According to transition-state theory on r²SCAN+rVV10, a single Mo adatom on Cu(100) with Mn in a quarter of its top layer (remark: not checked against measurements; functionals disagree on its spin; the added element's arrangement is assumed; the prefactor is assumed, and may be tenfold off) has a rate per path of exchange with a surface atom (25 °C) of 0.082 s⁻¹, a rate per path of exchange with a surface atom (100 °C) of 63 s⁻¹, a rate per path of exchange with a surface atom (250 °C) of 130000 s⁻¹ and a rate per path of exchange with a surface atom (400 °C) of 1e+07 s⁻¹. According to transition-state theory on PBEsol with r²SCAN+rVV10's prefactor, the Cu monomer on W(110) with a quarter of the first-layer atoms replaced by Pd (remark: not checked against measurements; the added element's arrangement is assumed; the prefactor is assumed, and may be tenfold off) has a rate per path of exchange with a surface atom (25 °C) of 20 s⁻¹, a rate per path of exchange with a surface atom (100 °C) of 3200 s⁻¹, a rate per path of exchange with a surface atom (250 °C) of 1e+06 s⁻¹ and a rate per path of exchange with a surface atom (400 °C) of 2.6e+07 s⁻¹. According to transition-state theory on r²SCAN+rVV10 with PBEsol's prefactor, the Ru monomer on Ta(110) with a quarter of the first-layer atoms replaced by Cr (remark: not checked against measurements; the program warned about an electronic state; the added element's arrangement is assumed; the prefactor is assumed, and may be tenfold off) has a rate per path of exchange with a surface atom (25 °C) of 1.2e-08 s⁻¹, a rate per path of exchange with a surface atom (100 °C) of 0.00014 s⁻¹, a rate per path of exchange with a surface atom (250 °C) of 5.9 s⁻¹ and a rate per path of exchange with a surface atom (400 °C) of 2200 s⁻¹. According to transition-state theory on r²SCAN+rVV10 with PBEsol's prefactor, a single W adatom on Mo(100) (remark: this method missed its lab check on barriers; the slab's magnetism may be an artefact; the prefactor is assumed, and may be tenfold off) has a rate per path of exchange with a surface atom (25 °C) of 3.1e-14 s⁻¹, a rate per path of exchange with a surface atom (100 °C) of 5.1e-09 s⁻¹, a rate per path of exchange with a surface atom (250 °C) of 0.0045 s⁻¹ and a rate per path of exchange with a surface atom (400 °C) of 8.9 s⁻¹. According to transition-state theory on RPBE with r²SCAN+rVV10's prefactor, an isolated Pt adatom on Al(111) (remark: the same calculation in r2SCAN+rVV10 missed its lab check on barriers; the prefactor is assumed, and may be tenfold off) has a rate per path of exchange with a surface atom (25 °C) of 38000 s⁻¹, a rate per path of exchange with a surface atom (100 °C) of 1.4e+06 s⁻¹, a rate per path of exchange with a surface atom (250 °C) of 8.7e+07 s⁻¹ and a rate per path of exchange with a surface atom (400 °C) of 8.6e+08 s⁻¹.